formula, symmetry, case, functional, remark, result
(100) tetragonal AgInTe4Zn2 surface, I-4, slab: large, the study of adsorption in HSE06+D4 (starting from r²SCAN+rVV10's structures), -, adsorption energy of CO by HSE06+D4 -0.26 eV
V5Ge, Cmmm, -, r2SCAN, -, elongation of the equilibrium shape 1.07; flatness of the equilibrium shape 1.06; share of the equilibrium shape on its main form of face 35 %; mean surface energy of the equilibrium shape 2.46 J/m²; formation energy of a 5 nm particle 0.044 eV per atom; sphericity of the equilibrium shape 0.94
orthorhombic Al2Te2Y7, Imm2, -, r2SCAN, -, bulk modulus 58 GPa
tetragonal AlHf4Si, I422, -, r2SCAN, -, shear modulus 87 GPa; Young's modulus 215 GPa
monoclinic CaF4Mg, C2/c, -, DD-r²SCANH, -, calculated band gap 13.04 eV
orthorhombic AuSb, Pmma, -, r²SCAN+rVV10, with spin-orbit coupling, energy above competing phases 103 meV/atom
TlPt2S3, P-3m1, -, HSE06, -, formation energy -0.56 eV per atom
tetragonal CaCs2F4, I4/mmm, -, HSE06, -, calculated least direct gap 8.35 eV
orthorhombic O24RhSn11, Pmmm, -, r2SCAN, -, calculated band gap 0.52 eV
rhombohedral BiGeTe3, R-3, -, HSE06 with spin-orbit coupling, -, excess of the least direct gap over the band gap by HSE06 with spin-orbit coupling 0.00 eV; narrowing of HSE06's band gap by spin-orbit coupling 0.68 eV
(21-34) rhombohedral MoO6Sr3 surface, R-3, -, "HSE06, as a correction to r²SCAN+rVV10", about 0.5 eV less on a face of like energy, ionisation energy by HSE06 5.73 eV; electron affinity by HSE06 1.79 eV
HoMgIn, P-62m, (21-31) surface, r2SCAN, -, surface energy 1.18 J/m²
(111) tetragonal Au2CaMg4 surface, P42/mnm, -, r2SCAN, -, surface energy 0.89 J/m²
tetragonal La2OSb, P4/nmm, element: H, r2SCAN, -, mean binding energy of H in the voids 0.31 eV; swelling on filling with H -0.9 %; H atoms taken up per formula unit 0.5; energy above rivals once filled with H 100 meV per atom
(001) tetragonal B2Ta3 surface, P4/mbm, -, r2SCAN, "on the TaB2 side of (001), C next to Ta, H to B and Ta", barrier to splitting gaseous CH4 in r2SCAN 0.30 eV; barrier to splitting adsorbed CH4 in r2SCAN 0.63 eV; transition-state energy for splitting CH4 in r2SCAN 0.30 eV; energy of CH4's fragments side by side in r2SCAN -0.70 eV
hexagonal Lu5NSi3, P63/mcm, -, r2SCAN, -, volume 19.5 Å³ per atom
Sr3Ga2P4, C2/c, -, r2SCAN, -, electronic permittivity by r2SCAN 8.21
tetragonal C4Nb4Ti, I4/m, -, PBEsol, -, density 7.20 g/cm³; energy above competing phases 18 meV/atom; states at Fermi level 0.52 per eV per atom
cubic CaRh4Th, F-43m, -, r2SCAN, -, formation energy -0.68 eV per atom
triclinic BaBiLaO6Sr, P-1, -, HSE06, -, calculated least direct gap 3.86 eV
orthorhombic Ga3Sb3Sc10, Amm2, -, r2SCAN, -, bulk modulus 80 GPa
tetragonal AcC2, I4/mmm, -, r²SCAN+rVV10, -, volume 18.8 Å³ per atom
hexagonal GaIr3Np2, P63/mmc, He at an interstitial site, r2SCAN, -, binding energy of one added He atom -3.09 eV; volume that one added He atom takes up 7.1 Å³; change of the cell's net moment with one He atom added 0.21 μB
(010) orthorhombic Hg2MgSe3 surface, Imm2, -, r²SCAN+rVV10, -, semilocal electron affinity 5.59 eV; semilocal ionisation energy 6.08 eV
(11-20) hexagonal GeNi3Ti2 surface, P63/mmc, -, r2SCAN, -, surface energy 2.20 J/m²
(010) β-bismuth tantalate surface, -, -, r2SCAN, -, surface energy 0.67 J/m²
tetragonal Co2B (dicobalt boride), I4/mcm, (211)-oriented surface, r2SCAN, -, adsorption energy of whole H2O in r2SCAN -0.67 eV
orthorhombic LiO4Rb2V, Cmc21, -, r2SCAN, -, formation energy -2.44 eV per atom
(100) monoclinic Ba3InN surface, C2/m, -, r2SCAN, -, work function 2.58 eV
cubic antimony(III) oxide, -, -, HSE06, -, net magnetic moment 0.00 μB per atom
tetragonal Ga2Mg2N4Sr, P4/m, -, HSE06, -, volume 12.8 Å³ per atom
Sr2RhO4, I41/acd, "neutral O vacancy, O-rich", r2SCAN, -, formation energy 2.77 eV